Compound & System & Method & Remark & Result \\
\hline
O vacancy with added N near the amorphous HfO$_2$/amorphous InGa$_3$Zn$_2$O$_8$ interface & 6.3 angstroms inside the InGa$_3$Zn$_2$O$_8$ (amorphous) from interface 1 & r2SCAN & one site in one model; the glass itself may hold the carrier; the same calculation in HSE06 missed its lab check & transition level above valence band of amorphous InGa3Zn2O8 (+1/0) 0.56 eV; transition level above valence band of amorphous InGa3Zn2O8 (0/-1) 0.98 eV \\
defect complex of Ge_Ga and H near the interface of amorphous Al$_2$O$_3$ on amorphous InGa$_3$Zn$_2$O$_8$ & 2.1 angstroms inside the InGa$_3$Zn$_2$O$_8$ (amorphous) from interface 1 & TASK & one site in one model; the glass itself may hold the carrier; includes a wider rearrangement of the stack; the same calculation in HSE06 missed its lab check & transition level above valence band of amorphous InGa3Zn2O8 (+2/0) 2.12 eV \\